At the r²SCAN level, Cu (fcc) sigma-9 (221)[11̄0] symmetric tilt boundary containing Mo (Γ = 1/0.77 atoms/nm²) (remark: not checked against measurements) shows an energy change on moving the solute from a substitutional site in bulk Cu to its most stable site on either fracture surface of -0.20 eV.